compound	case	functional	remark	vertical level above valence band of 4H-SiC (charge +2 to +1) [eV]	relaxation energy after the vertical transition (charge +2 to +1) [eV]	vertical level above valence band of 4H-SiC (charge +1 to +2) [eV]	relaxation energy after the vertical transition (charge +1 to +2) [eV]	mass-weighted displacement ΔQ between the charge states (+2/+1) [amu^½ Å]
a regular C-C bond near the interface of SiO2 on the polar faces of 4H-SiC (model 4)	1.1 Å into the 4H-SiC from interface 1, the Si face, (0001), of 4H-SiC against SiO2, at a site bonded to 1 C + 3 Si	HSE06	one site in one model; a metastable level; the defect moves or rebonds away from this site; this method missed its lab check	1.56	0.48	0.49	0.58	0.9